DFT results

| Crystal | Symmetry | Case | Theory | Remark | Electron affinity χ [eV] | expt. |
|---|---|---|---|---|---|---|
| Ge₃H | - | two-dimensional crystal, with F for the outermost H | revPBE | - | 6.85 | - |
| B₂CSe | R3m, No. 160 | two-dimensional crystal, 1 layer | rev-vdW-DF2 | doubtful | 3.40 | - |
| wurtzite-derived MgGeN₂ | - | (100) surface plane, 8.2 Å film | DFT-LDA | - | 3.74 | - |
| ordered SnS₁.₅Se₀.₅ | Cm, No. 8 | two-dimensional crystal, 3 layers | optB86b-vdW | doubtful | 5.27 | - |
| AgAlTe2 | I-42d | (110) surface, 6.6 Å film | DFT-LDA | - | 4.99 | - |
| ZrSnS₄ | Imma, No. 74 | (110) surface plane, 5.1 Å film | GGA-PBEsol | - | 5.04 | - |
| cubic GaAs | - | (110) surface plane, 16.3 Å film | HSE06@PBE | - | 4.00 | electron affinity = 4 eV (zinc blende, single crystal, (110) face, cleaved in UHV) |
| Bi3SbTe6 | Pm | sheet, 2 layers | HSE06@PBE | - | 4.24 | - |
| AuH₄CoO₄ | P-1, No. 2 | two-dimensional crystal, 2 layers | r2SCAN+rVV10 | - | 2.73 | - |
| HfSnS₄ | I4₁/a, No. 88 | (110) surface plane, 6.6 Å film | WC | - | 5.35 | - |
| ordered Mg₀.₅Zn₀.₅O | P4/mmm, No. 123 | (110) surface plane, 12.6 Å film | r²SCAN | - | 2.49 | - |
| TiSiC₂ | P3m1, No. 156 | (11-20) surface plane, 9.7 Å film | GGA-PBEsol | - | 3.36 | - |